Calculated properties

At the r2SCAN level, a Ga atom (bonded to 4 O; 2.64 Å from the defect) at interstitial H (charge -1; as H on metal; nearest metals Zn at 1.8 Å, In at 1.8 Å, Ga at 2.6 Å, Zn at 2.9 Å and Zn at 3.0 Å) in amorphous 1:3:2 indium-gallium-zinc oxide (remark: such values missed their lab check; a learned potential made the glass; usually not the lowest form at this charge) shows a quadrupole coupling C_Q of ⁷¹Ga of -16.0 MHz and a field-gradient asymmetry η of 0.89.

According to HSE06 on r2SCAN geometries, a Ga atom (bonded to 5 O at 1.86 to 1.98 Å) in amorphous InGaZnO4 (cooled at 3 K/ps) (defect-free, quenched sample 3) (remark: such values missed their lab check; a learned potential made the glass) has a quadrupole coupling C_Q of ⁷¹Ga of 18.7 MHz.